DFT results

Compound  Space group  System  Theory  Remark  Result
amorphous In-Ga-Zn-O (In:Ga:Zn = 1:2:1)  -  O atom (bonded to 2 In and 2 Zn; 3.83 Å from the defect) at an O vacancy (charge +2; the missing O was bonded to 1 In and 2 Ga; nearest metals Ga at 2.1 Å, In at 2.4 Å, Ga at 2.5 Å, Ga at 3.2 Å and Ga at 3.4 Å)  LAK on r2SCAN geometries  such values missed their lab check; a learned potential made the glass  oxygen-17 quadrupolar coupling C_Q -2.16 MHz
an O vacancy holding one H in amorphous Ga-Zn oxide (Ga:Zn = 1:1)  -  mean over sites  r2SCAN + transition-state theory  a learned potential made the glass; not checked against measurements  log₁₀ Γ (Γ in s⁻¹), minimum-barrier H hop between metal sites, charge +1, T = 100 °C -11.2; log₁₀ Γ (Γ in s⁻¹), minimum-barrier H hop between metal sites, charge +1, T = 250 °C -4.2; log₁₀ Γ (Γ in s⁻¹), minimum-barrier H hop between metal sites, charge +1, T = 400 °C -0.3
AlH(NH2) + H⁻ channel of DEA to gaseous AlH2(NH2)  -  -  ωB97M-V//ωB97X-D3(BJ)  not checked against measurements  thermochemical threshold Eth(0 K) 2.96 eV
alpha-quartz silicon dioxide  P3_221  defect pair of substitutional Hf on the Si site and the O self-interstitial, charge -2, C1 symmetry, atom: the defect's O, with 1 Si and 1 Hf as neighbours  HSE06 at r2SCAN's lattice  -  Einstein frequency along the stiffest axis (all other atoms fixed) 796 cm^-1